compound, space group, system, functional, remark, electronic density of states near the Fermi level (within about 0.4 eV) [states/eV per atom]
Nb4W2C5, C2, "vanadium at the tungsten position, 25% V doping", PBEsol, -, 0.399
Pt6AuGa, P4/mmm, "Li_Au, on 1 of 4 sublattice sites", r²SCAN+SOC, -, 0.793
Ba2Au5Ge3, P-4m2, "Ar_i⁰, supercell size: 30 atoms", HSE06, -, 0.272
Sc6As2SeS3, C2, -, r²SCAN+rVV10, -, 0.439
Y2AgZn4Al3, P-4m2, -, optB88-vdW, doubtful, 0.397
Hf6Zr2CN7, Pmmm, "O_N (site 5 of 5), on 1 of 14 sublattice sites", r2SCAN, -, 0.282
Ba6PtAu2P, R3, "Au_P⁰, supercell size: 40 atoms", r²SCAN+D3(BJ)-ATM, -, 0.686
Ti2TaSb, P42/mmc, -, HSE06, -, 1.030
ZrBi, P213, -, r2SCAN, -, 0.465
Zn2Ga, I4/mmm, "In_Ga, on 1 of 9 sublattice sites", optPBE-vdW, -, 0.272
α-NbPd3, -, "W_Nb, on 1 of 9 sublattice sites", PBEsol, -, 0.515
Ti2CoIn, P-1, -, HSE03, -, 0.633